Calculations on the (100) surface of Ag4CuCd7In4Se15At [P1] with DFT (r2SCAN) (remark: may be polar) yield an E_surf of 0.35 J/m².
With DFT (r2SCAN), we obtain for the tetragonal YOF (103) surface an E_surf of 1.04 J/m².